First-principles data

Task: estimate the HISS result for an Y5Ru4Ni(110) slab (P4/mmm) (film thickness 9.5 Å) (remark: doubtful: it includes the strain energy of another functional's geometry).
Answer: surface energy 1.76 J/m²

Q: What does PBEsol+DMFT give for a V2Cr2GaSe8(110) slab (Imm2) (film thickness 5.0 Å)?
A: The calculated band gap is 0.00 eV.

Q: What does r²SCAN+rVV10+SOC give for a BaPtGa(001) slab (P213) (film thickness 13.6 Å) (remark: doubtful: it includes the strain energy of another functional's geometry)?
A: The surface energy is 0.96 J/m².

Q: What does PBEsol give for a Cu4ZrS4(001) slab (I-42m) (film thickness 16.0 Å)?
A: The ionization potential is 5.81 eV.

Q: What does r2SCAN give for the (001) surface of BaZnSe2 (Pnma) (7.6 Å film)?
A: The calculated smallest direct gap is 2.170 eV.

Task: estimate the PBEsol result for tungsten substituting for zirconium in ZrTi4Co (P4/mmm) (1/4 substitution).
Answer: lattice constant a 2.944 Å, lattice constant c 10.94 Å, mean distance from the doped site to its 12 nearest neighbours 2.953 Å and change in volume per atom -2.082 %

Task: estimate the HSE06 result for a neutral hafnium-on-tantalum antisite defect (next to 4 Hf, 4 Si and 7 Ta) in HfTa3Si2 (Fmm2) (relative to the pure elements, supercell of 36 atoms) (remark: doubtful: it includes the strain energy of another functional's geometry).
Answer: formation energy -0.16 eV

Task: estimate the optPBE-vdW result for a BaYb2NiO5(100) slab (Immm) (film thickness 7.4 Å) (remark: doubtful: the cells may be in different spin or electronic states, so their differences needn't come from the stated change; 4f levels left out).
Answer: calculated band gap 1.30 eV

Task: estimate the MACE-MPA-0 (machine-learned potential) result for Ti2VNb2Cr2 (C2/m).
Answer: formation energy 0.08 eV per atom

Task: estimate the rev-vdW-DF2 result for Ta3W2C5 (Immm).
Answer: density of states within about 0.2 eV of the Fermi level 0.368 states/eV per atom

Q: What does PBEsol give for a neutral missing platinum atom (site 2 of 4) in Nb2CrPt9 (P4/mmm) (relative to the pure elements, supercell of 24 atoms)?
A: The formation energy is 2.06 eV.

Task: estimate the PBEsol result for TiV6Mo5 (Cmmm).
Answer: density of states within about 0.4 eV of the Fermi level 1.092 states/eV per atom, shear modulus (Hill average) 40.92 GPa, Young's modulus (Hill average) 115.7 GPa, Poisson's ratio (Hill average) 0.413, longitudinal speed of sound in a polycrystal 5.814 km/s and transverse speed of sound in a polycrystal 2.234 km/s

Q: What does TM give for Sr3Ca5 (R-3m) (remark: doubtful: it includes the strain energy of another functional's geometry)?
A: The formation energy is 0.02 eV per atom.

Task: estimate the HISS result for Ta5W4Zn (P4/mmm).
Answer: calculated band gap 0.00 eV

Task: estimate the LDA result for As substituting for S (next to 2 Hg and 2 Zn) in Cd2Hg2ZnS5 (I-4m2) (10% As).
Answer: calculated gap between filled and empty levels 0.000 eV

Q: What does MGGAC give for an AuInBi(10-10) slab (P63mc) (film thickness 7.8 Å)?
A: The density of states within about 0.2 eV of the Fermi level is 0.406 states/eV per atom.

Q: What does r2SCAN give for a Cu2HgSiS3Se(010) slab (Cm) (film thickness 3.9 Å)?
A: The ionization potential is 5.90 eV.

Q: What does PBEsol give for molybdenum substituting for cobalt in inverse Heusler Fe2CoGe (1/8 substitution)?
A: The lattice constant a is 5.662 Å, the mean distance from the doped site to its 8 nearest neighbours is 2.517 Å and the change in volume per atom is 1.610 %.

Q: What does B1WC give for V substituting for Ti in 1T-TiS2 (P-3m1) (1 in 9) (remark: doubtful: the moment doesn't fit the electron count, so bands are partly filled on this k-mesh)?
A: The calculated gap between filled and empty levels is 0.000 eV, the net spin moment of the cell is 1.25 μB and the largest spin moment on one atom is 1.274 μB.

Task: estimate the WC result for Ca2LaZn3 (P4/mmm).
Answer: density of states within about 0.2 eV of the Fermi level 0.787 states/eV per atom

Q: What does PBEsol give for YAuAgIn (Imm2)?
A: The density of states within about 0.4 eV of the Fermi level is 0.369 states/eV per atom, the shear modulus (Hill average) is 26.80 GPa, the Young's modulus (Hill average) is 73.75 GPa, the Poisson's ratio (Hill average) is 0.376, the longitudinal speed of sound in a polycrystal is 3.603 km/s and the transverse speed of sound in a polycrystal is 1.606 km/s.

Task: estimate the mBEEF result for HfTiNi2SiGe (Cm).
Answer: calculated band gap 0.73 eV

Task: estimate the r2SCAN result for a SnTaO3(100) slab (C2) (film thickness 7.7 Å).
Answer: mean distance to the nearest neighbour 1.960 Å, distance between the film's outermost nuclei 7.924 Å and shortest distance between two atoms 1.727 Å

Q: What does r²SCAN+D3(BJ) give for an ultrathin sheet of NbMo2Se4Te2 (Cm) (1-layer)?
A: The mean distance to the nearest neighbour is 2.591 Å, the height between the outermost atoms is 3.860 Å, the lattice constant a is 3.341 Å and the lattice constant b is 17.86 Å.